Simulation summary

| formula | space group | theory | result | experiment |
|---|---|---|---|---|
| Na2Ag2F9 | C2, No. 5 | r2SCAN | density 3.89 g/cm³; energy above competing phases 66 meV/atom; cohesive energy 2.90 eV/atom | - |
| La3Pd3Bi4 | I-43d, No. 220 | r2SCAN | density 9.78 g/cm³; energy above competing phases 32 meV/atom; cohesive energy 4.28 eV/atom; states at Fermi level 0.72 per eV per atom | - |
| KBeP | P-6m2 | r2SCAN | density 2.11 g/cm³; energy above competing phases 36 meV/atom; cohesive energy 3.24 eV/atom | - |
| Sc(SO4)Br | C2/c | r2SCAN+rVV10 | density 3.24 g/cm³; energy above competing phases 24 meV/atom; cohesive energy 5.07 eV/atom | - |
| NaCuO | P6_3/mmc, No. 194 | r2SCAN | density 4.00 g/cm³; energy above competing phases 65 meV/atom; cohesive energy 3.64 eV/atom | - |
| RaLaMn2O5 | Pmc2_1, No. 26 | r2SCAN | density 7.19 g/cm³; energy above competing phases 79 meV/atom; cohesive energy 5.57 eV/atom | - |
| SrTcO3 | I4/mcm | r2SCAN | density 6.27 g/cm³; energy above competing phases -60 meV/atom; cohesive energy 5.74 eV/atom | - |
| (CNCl)(CCl4) | P3m1, No. 156 | r2SCAN+D4 | density 1.65 g/cm³; energy above competing phases 199 meV/atom | - |
| Sc2MnCo5B2 | P4/mbm | r2SCAN | density 6.82 g/cm³; energy above competing phases 11 meV/atom; cohesive energy 5.14 eV/atom; states at Fermi level 0.32 per eV per atom | - |
| Ti2HgH2 | I4/mmm, No. 139 | rev-vdW-DF2 | density 8.58 g/cm³; energy above competing phases 19 meV/atom; states at Fermi level 0.75 per eV per atom | - |
| GeAs2O5 | I-4, No. 82 | PBE | density 2.47 g/cm³; energy above competing phases 18 meV/atom; cohesive energy 4.49 eV/atom | - |
| V2SiB2 | P63/mmc | r2SCAN | density 5.01 g/cm³; energy above competing phases 84 meV/atom; cohesive energy 5.95 eV/atom; states at Fermi level 0.43 per eV per atom | - |
| Sc3Hg4C | P2_1/m, No. 11 | r2SCAN | density 9.71 g/cm³; energy above competing phases 18 meV/atom; cohesive energy 3.09 eV/atom; states at Fermi level 0.59 per eV per atom | - |
| La9Ni2Sb8 | P31m, No. 157 | r2SCAN | density 6.23 g/cm³; energy above competing phases 100 meV/atom; cohesive energy 4.66 eV/atom | - |
| ZrMoSi | Pnma, No. 62 | r2SCAN | density 7.07 g/cm³; cohesive energy 6.09 eV/atom; states at Fermi level 0.42 per eV per atom | - |
| Rb4Cu2Sb3Te8 | P-3m1, No. 164 | r2SCAN | density 5.22 g/cm³; energy above competing phases 36 meV/atom; cohesive energy 2.70 eV/atom; states at Fermi level 0.23 per eV per atom | - |
| Li2BeP4O12 | P-42_1c, No. 114 | r2SCAN | density 2.58 g/cm³; energy above competing phases 40 meV/atom; cohesive energy 5.31 eV/atom | - |
| MnRuI6 | P312, No. 149 | r2SCAN+U+rVV10 | density 5.57 g/cm³; states at Fermi level 0.518 per eV per atom | - |
| PdSeS | P21 | r2SCAN+rVV10 | density 5.85 g/cm³; energy above competing phases 13 meV/atom; cohesive energy 3.72 eV/atom | - |
| MgCrO2 | P2/c, No. 13 | r2SCAN+U | density 4.40 g/cm³; energy above competing phases 141 meV/atom | - |
| HgAs2 | C2/m, No. 12 | rev-vdW-DF2 | density 7.83 g/cm³; states at Fermi level 0.20 per eV per atom | - |
| Dy2GeI2 | P-3m1, No. 164 | r2SCAN+rVV10 | density 6.71 g/cm³; energy above competing phases -51 meV/atom | - |
| terbium chromate(V) | P2_1/c, No. 14 | r2SCAN+U | density 6.13 g/cm³; energy above competing phases 77 meV/atom | - |
| Sr2Mg15Al2 | R-3m, No. 166 | r2SCAN | density 2.10 g/cm³; cohesive energy 1.96 eV/atom; states at Fermi level 0.33 per eV per atom | - |
| ThTi2Si2C | Pmma, No. 51 | r2SCAN | density 6.59 g/cm³; energy above competing phases 74 meV/atom; cohesive energy 6.16 eV/atom; states at Fermi level 0.50 per eV per atom | - |
| NiScO3 | R3, No. 146 | r2SCAN+U | density 4.92 g/cm³; energy above competing phases 75 meV/atom | - |
| CoV2O4 | I41/amd | r2SCAN+U+rVV10 | density 5.03 g/cm³; energy above competing phases -45 meV/atom | CoV2O4 (Fd-3m): density 4950 kg/m³ |
| La3NbO7 | Cmcm, No. 63 | r2SCAN | density 6.27 g/cm³; energy above competing phases -33 meV/atom; cohesive energy 7.04 eV/atom | - |
| Tl3AsS3 | R3m | r2SCAN+rVV10 | density 7.05 g/cm³; energy above competing phases -26 meV/atom; cohesive energy 3.16 eV/atom | density 7.1 g/cm³ (ellisite, synthetic) |
| MgHgTe2 | I-42d | r2SCAN+rVV10 | density 5.86 g/cm³; energy above competing phases 15 meV/atom; cohesive energy 2.47 eV/atom | - |
| CoFeAlO4 | Imma | r2SCAN+U | density 4.84 g/cm³; energy above competing phases 71 meV/atom | - |
| Cs2Hg5Br2Cl10 | C2/m, No. 12 | r2SCAN+rVV10 | density 5.22 g/cm³; energy above competing phases 10 meV/atom; cohesive energy 2.26 eV/atom | - |